Q: What does HSE06+D3(BJ) give for Zr2Pt2Se7Te [P3m1] (remark: without LO-TO splitting)?
A: The highest zone-center phonon frequency is 279 cm⁻¹.

Q: What does r2SCAN give for Hf2Pb2CGe3 [Pmm2] (remark: without LO-TO splitting)?
A: The highest zone-center phonon frequency is 612 cm⁻¹.

Task: estimate the PET-MAD-S 1.6 (machine-learned potential) result for Ca2HfZrSbP3 [Pm] (-0.5% (001) biaxial strain) (remark: without LO-TO splitting).
Answer: highest zone-center phonon frequency 315 cm⁻¹

Task: estimate the SevenNet-0 (machine-learned potential) result for ZnZrO3 [Pnma] (remark: without LO-TO splitting).
Answer: highest zone-center phonon frequency 702 cm⁻¹